DFT results

wurtzite GaN (P63mc), Zn on Ga's site next to interstitial Be, charge +1, Cs symmetry by RPBE at r²SCAN's lattice → mean separation of the defect's beryllium atom from 2 neighbouring nitrogen atoms 1.659 Å